Calculations on Pd2InSn (No. 123) with DFT (PBE) (remark: doubtful: it includes the strain energy of another functional's geometry) yield an E_f of -0.30 eV per atom.
With r2SCAN meta-GGA, we obtain for ZrSi2-type TiGe2 an E_f of -0.41 eV per atom.
Calculations on ZnInAlO4 (R3m) with DFT (PBE) yield an E_f of -2.03 eV per atom.
With r2SCAN meta-GGA, we obtain for rock-salt AlP an E_f of -0.38 eV per atom. In experiments on AlP (F-43m), the formation enthalpy is -166.5 kJ/mol, or -0.8628 eV/atom (single crystal, 298 K).
Calculations on LaBiS3 (No. 156) with DFT (PBE) yield an E_f of -1.20 eV per atom.
With PET-OMat-S (machine-learned potential), we obtain for Al4GaB7N12 (P3m1) an E_f of -0.91 eV per atom.
With DFT (PBE), we obtain for TiWMoC2 (R3m) an E_f of -0.25 eV per atom.
Calculations on B2NP (No. 187) with r2SCAN meta-GGA (remark: doubtful: it includes the strain energy of another functional's geometry) yield an E_f of 0.08 eV per atom.